Simulation summary

bare Co(0001) slab, surface Co atom (bonded to H and 9 Co, and to Si of the adsorbate; 0.1 Å above the adsorbate-free surface's top heavy atom; one of 3 alike) beside reacted SiH3Cl (split into ClH2Si (on Co) and H (on Co)), adsorbed at an areal density of 1.19/nm² by PBEsol ΔSCF on r2SCAN+rVV10 geometries (remark: its lab check passed, but had no case like this; its calibration, in a metal, may not carry over; other products may be lower; about the mean of a spin-split line) -> core-level Co 2p3/2 binding energy (from the Fermi level, calibrated to one measured line) 778.35 eV